formula & case & method & remark & result \\
\hline
β-Si₃N₄(0001) slab terminated by 6.0 NH₂ and 6.0 NH per square nanometer of surface & N atom (in C8H21N3Ta; bonded to 2 H and Ta) of the adsorbed product of the step N-Ta(NtBu)(NEt2)2* + NH3 → N-Ta(NtBu)(NH2)(NEt2)* + HNEt2 (earlier: Ta(NtBu)(NEt2)3 binds at N-H and loses NEt2 as HNEt2), coverage 0.67 per nm² & PBEsol ΔSCF on r2SCAN+rVV10 geometries & not checked against measurements; the product may have lower forms & N 1s binding energy shift relative to N bonded to 3 H in gas-phase NH₃ -2.98 eV \\
monolayer ZrS2 on a polar monolayer of CuInP2Se6 & √3×√3 on 1×1 cells, rotated by 30°, the polar layer strained to fit, the polar layer's dipole towards ZrS2, which lies on its side with the Cu & HSE06 on r2SCAN+rVV10 geometries & not checked against measurements & computed Eg 1.0 eV \\